Computed values

Ge3 Ni1 Pt4 Sr2 (No. 115), neutral Ge vacancy (4-fold site), simulation box of 30 atoms by DFT-r2SCAN -> mean radial displacement of the defect's first coordination shell (positive outward) 0.076 angstrom, maximum host-atom displacement 0.104 angstrom
Pd3 S2 Sn2 (No. 199), neutral Sn vacancy, simulation box of 28 atoms by DFT-r2SCAN (remark: doubtful: the cells may differ in a second way, such as a distortion that only some of them made, so their differences needn't come from the stated change) -> mean radial displacement of the defect's first coordination shell (positive outward) 0.099 angstrom, maximum host-atom displacement 0.317 angstrom
Ag1 Al4 Co1 Ni2 (No. 123), neutral Ag vacancy, simulation box of 32 atoms by DFT-r2SCAN -> mean radial displacement of the defect's first coordination shell (positive outward) -0.049 angstrom, maximum host-atom displacement 0.093 angstrom
Au1 Ba1 In3 (No. 107), neutral In vacancy (5-fold site), simulation box of 25 atoms by DFT-r2SCAN -> mean radial displacement of the defect's first coordination shell (positive outward) -0.063 angstrom, maximum host-atom displacement 0.265 angstrom
Ge1 Si5 (No. 146), neutral Ge vacancy (site 2 of 2), simulation box of 48 atoms by DFT-PBEsol -> mean radial displacement of the defect's first coordination shell (positive outward) -0.459 angstrom, maximum host-atom displacement 0.520 angstrom
Co1 Mo2 Ni1 (No. 123), neutral Ni vacancy, simulation box of 32 atoms by DFT-r2SCAN -> mean radial displacement of the defect's first coordination shell (positive outward) -0.015 angstrom, maximum host-atom displacement 0.054 angstrom
MgHfCuZn (F-43m), neutral Hf-on-Cu antisite, 32-atom cell by DFT-r2SCAN -> mean radial displacement of the defect's first coordination shell (positive outward) 0.134 angstrom, maximum host-atom displacement 0.164 angstrom
Ge1 La8 Se7 (No. 139), neutral La vacancy (site 3 of 3), simulation box of 32 atoms by DFT-r2SCAN -> mean radial displacement of the defect's first coordination shell (positive outward) 0.017 angstrom, maximum host-atom displacement 0.052 angstrom
Fe2P2O7 (iron(II) pyrophosphate) (No. 12), neutral O vacancy (site 3 of 3), simulation box of 33 atoms by DFT-r2SCAN -> mean radial displacement of the defect's first coordination shell (positive outward) -0.448 angstrom, maximum host-atom displacement 0.456 angstrom
Al1 Gd3 O6 (No. 36), neutral O vacancy (site 4 of 4), simulation box of 40 atoms by DFT-PBEsol -> mean radial displacement of the defect's first coordination shell (positive outward) 0.045 angstrom, maximum host-atom displacement 0.082 angstrom
Au1 Rh3 Y4 (No. 123), neutral Y vacancy (8-fold site), simulation box of 32 atoms by DFT-r2SCAN -> mean radial displacement of the defect's first coordination shell (positive outward) 0.115 angstrom, maximum host-atom displacement 0.610 angstrom
Hf1 Nb2 O9 Sr3 (No. 123), neutral Sr vacancy (site 2 of 2), simulation box of 30 atoms by DFT-r2SCAN -> mean radial displacement of the defect's first coordination shell (positive outward) 0.051 angstrom, maximum host-atom displacement 0.096 angstrom
S1 Se3 Zn4 (No. 8), neutral Zn vacancy (site 2 of 4), simulation box of 32 atoms by DFT-r2SCAN -> mean radial displacement of the defect's first coordination shell (positive outward) -0.099 angstrom, maximum host-atom displacement 0.141 angstrom
In1 Pt2 Sb1 Ti2 (No. 122), neutral In-on-Ti antisite, simulation box of 24 atoms by DFT-r2SCAN -> mean radial displacement of the defect's first coordination shell (positive outward) 0.084 angstrom, maximum host-atom displacement 0.103 angstrom
Ni2 Sn1 Zr2 (No. 136), neutral Sn vacancy, simulation box of 40 atoms by DFT-r2SCAN -> mean radial displacement of the defect's first coordination shell (positive outward) -0.023 angstrom, maximum host-atom displacement 0.079 angstrom
Cd4 Mg1 S6 Zn1 (No. 6), neutral S-on-Cd antisite (site 3 of 4), simulation box of 24 atoms by DFT-r2SCAN -> mean radial displacement of the defect's first coordination shell (positive outward) 0.096 angstrom, maximum host-atom displacement 0.914 angstrom
C2 Ge5 Si9 (No. 25), neutral Ge vacancy (next to 2 C and 2 Si), simulation box of 32 atoms by DFT-r2SCAN -> mean radial displacement of the defect's first coordination shell (positive outward) -0.063 angstrom, maximum host-atom displacement 0.464 angstrom
Cd3SeTe2 (Cm), neutral Cd vacancy (site 4 of 6), 36-atom cell by DFT-r2SCAN -> mean radial displacement of the defect's first coordination shell (positive outward) -0.173 angstrom, maximum host-atom displacement 0.237 angstrom
Fe1 Nb2 V3 (No. 194), neutral Fe-on-Nb antisite, simulation box of 36 atoms by DFT-PBEsol -> mean radial displacement of the defect's first coordination shell (positive outward) -0.027 angstrom, maximum host-atom displacement 0.044 angstrom
As1 Bi1 Cd2 Cs2 (No. 99), neutral As vacancy, simulation box of 24 atoms by DFT-r2SCAN -> mean radial displacement of the defect's first coordination shell (positive outward) -0.150 angstrom, maximum host-atom displacement 0.151 angstrom
Cd3 Mg2 O8 Zn3 (No. 6), neutral O vacancy (site 2 of 8), simulation box of 32 atoms by DFT-HSE06 -> mean radial displacement of the defect's first coordination shell (positive outward) -0.082 angstrom, maximum host-atom displacement 0.380 angstrom
Pt2 S2 Se4 Sn1 (No. 156), neutral S vacancy (next to 3 Sn), simulation box of 36 atoms by r2SCAN+D3(BJ) -> mean radial displacement of the defect's first coordination shell (positive outward) 0.005 angstrom, maximum host-atom displacement 0.676 angstrom
C3 Mo1 Si2 (No. 186), neutral C-on-Si antisite (site 1 of 2), simulation box of 48 atoms by DFT-r2SCAN -> mean radial displacement of the defect's first coordination shell (positive outward) -0.194 angstrom, maximum host-atom displacement 0.196 angstrom
C3 Ge4 Si5 (No. 156), neutral Si vacancy (site 4 of 5), simulation box of 48 atoms by DFT-r2SCAN (remark: doubtful: a label or description may not fit the structure that was computed) -> mean radial displacement of the defect's first coordination shell (positive outward) -0.586 angstrom